Computed values

* Ti3Sn (Pm-3m), -0.8% biaxial strain in the (001) plane: DFT (r2SCAN) density 6.102 g/cm^3, mean NN distance 2.914 Å, d_min(Ti–first shell) 2.914 Å, distance from titanium to the furthest atom in its first coordination sphere 2.943 Å, lattice strain perpendicular to the (001) planes 1.173 % [lab value: unstrained Ti3Sn (P63/mmc): density = 6 g/cm³]
* Ta3Hg (Pm-3n, #223): PET-MAD-S 1.6 (machine-learned potential) E_f 0.21 eV/atom